interstitial O near SiO2 on polar Al0.25Ga0.75N faces, 5.7 Å into the amorphous SiO2 from interface 2, the N face, (000-1), of Al0.25Ga0.75N against SiO2, bonded to 1 O + 1 Si at charge +1, bonded to 1 Ga + 1 Si at charge -2 by HISS (remark: one site in one model; shallow levels aren't counted; includes a wider rearrangement of the stack; the defect moves or rebonds away from this site; its depth differs with its charge) → q(E_F = E_VBM), Al0.25Ga0.75N 1 e, charge state with the lowest formation energy for E_F at the CBM of Al0.25Ga0.75N -2 e